Simulation summary

ωB97M-V//r²SCAN+rVV10 predicts that the reaction O-SbCl2* + H2O + H2O → O-SbCl(OH)* + HCl + H2O (co-reactant's ligand exchange; following O-H* + SbCl3 → O-SbCl2* + HCl; the grafted Sb is bonded to one O of the surface) on low-cristobalite SiO2(101) with 4.9 single silanol groups per square nanometre (lateral cell area of 1.63 nm²) (remark: r2SCAN+rVV10 missed its lab check on barriers; the saddle may be that of another motion) has an activation barrier (from the adsorbed state) of 0.73 eV, a transition-state energy (relative to the separated reactants) of -0.43 eV, a reverse barrier (from an intermediate) of 0.45 eV and an overall barrier (largest rise from any state to a later one, desorption included) of 1.70 eV.